{"formula": "RuNbAs", "sg": "#186", "xc": "HSE06", "calculated E_gap [eV]": 0.0}
{"formula": "SnAlY", "sg": "#63", "xc": "r²SCAN", "volume per atom [A^3/atom]": 24}